Simulation summary

According to DFT (r2SCAN), Pd₂AsTe(112̄0) (space group No. 187) (6.0 Å thick film) has an E_vac − E_F of 4.92 eV.
At the r2SCAN+D3(BJ) level, Sb₂SnTeSe₄ (space group No. 1) shows an excess enthalpy over a mechanical mixture of P1 Sb₂SnSe₅ and P1 Sb₂SnTe₅ of 6.112 meV atom⁻¹.
At the MS0 level, MoSi2-type Au₂Al(101) (9.3 Å thick film) shows a calculated bandgap energy of 0.00 eV. In the lab, bulk Au2Al (phase not stated) shows a band gap of 0 eV (metallic, no gap).
At the DFT (r2SCAN) level, Rb₂AgRhCl₆(110) (space group No. 225) (10.5 Å thick film) shows a surface energy σ of 0.30 J/m2.
According to vdW-DF-cx, Na₂ZrSe₃(010) (space group No. 12) (17.9 Å thick film) has an ionization energy of 5.53 eV.
According to WC, Zr₂IrZn(100) (space group No. 11) (10.1 Å thick film) (remark: doubtful: it includes the strain energy of another functional's geometry) has a surface energy σ of 1.66 J/m2.
According to rMS-RPBEl, BaSrCl4 (space group R-3m) has a CBM effective mass of 0.99 m₀.
According to r2SCAN+SOC, BaPdSn₃ (space group No. 107) has an electronic DOS in a window of about ±0.2 eV centered on the Fermi energy of 0.331 states/eV per atom.
According to DFT-LDA, the (101) surface of YGeS (space group P4/nmm) (17.2 Å film) (remark: doubtful: it includes the strain energy of another functional's geometry) has a surface energy σ of 1.04 J/m2.
At the hybrid DFT (HSE06) level, palmierite-type strontium orthovanadate shows an enthalpy of formation of -2.99 eV per atom.
At the DFT (PBEsol) level, a (110) surface slab of Sc₃AuAl₂ (ca. 10 Å thick, outermost aluminum exchanged for indium) shows an E_vac − E_F of 4.25 eV.
At the DFT (PBEsol) level, the (100) surface of Nb5Pd2 (space group I4/mmm) (8.2 Å film) shows an E_vac − E_F of 3.96 eV.
At the N12 level, LiBeN(001) (space group No. 14) (9.4 Å thick film) shows a calculated min. direct gap of 1.864 eV.
At the SevenNet-0+D3(BJ) (machine-learned potential) level, Cu₄Ge₂Se₅S (space group No. 1) shows an enthalpy of formation of -0.23 eV per atom.
According to rev-vdW-DF2, Y₅SiTe₅ (space group No. 12) has an electronic DOS in a window of about ±0.4 eV centered on the Fermi energy of 0.244 states/eV per atom.
At the AM05 level, substitutional tungsten on the silver site in silver tetracyanoborate (space group No. 215) (1 out of 4) shows a total magnetization of the cell of 1 μ_B and a largest single-site spin moment (m_max) of 0.140 μ_B.